DFT results

Formula, Space group, Case, Functional, Nearest-neighbor F-Y distance (charge state +1) [Å], Fluorine displacement from the lattice site in the +1 charge state [Å], Nearest-neighbor F-Y distance (charge state 0) [Å], Fluorine displacement from the lattice site in the 0 charge state [Å], Nearest-neighbor F-Y distance (charge state -1) [Å], Fluorine displacement from the lattice site in the -1 charge state [Å]
cubic Y2O3, Ia-3, F on O's site, HSE, 2.35, 0.06, 2.34, 0.08, 2.25, 0.31